| Crystal | Symmetry | Method | Average volume per atom [A^3/atom] |
|---|---|---|---|
| Be3CdTe4 | P-43m | hybrid DFT (HSE06) | 25 |